Computed values

| Compound | Space group | Case | Method | Calculated width of the largest electronic gap close to EF [eV] | Calculated electronic gap between occupied and empty levels [eV] |
|---|---|---|---|---|---|
| Ga₈Al₄As₂BiSb₉ | Pm | dopants close together | CAM-B3LYP+SOC | 1.783 | 1.783 |